At the rev-vdW-DF2 level, a two-dimensional crystal of hexagonal BP [P6<sub>3</sub>/mmc, hexagonal] (5 layers) shows a cleaving energy of 0.39 J/m^2.